crystal & symmetry & method & bulk modulus [GPa] \\
\hline
Hf$_6$InBi & Pm$\bar{3}$ & PET-MAD-S 1.6 (machine-learned potential) & 102 \\
Lu$_2$Pt$_5$Si$_2$ & P4/mmm & DFT-HSE06 & 176 \\
PtPd$_2$Ni$_6$ & C2/m & PET-OMat-S (machine-learned potential) & 194 \\
Al$_4$NPAs$_2$ & P$\bar{4}$m2 & DFT-r2SCAN & 98 \\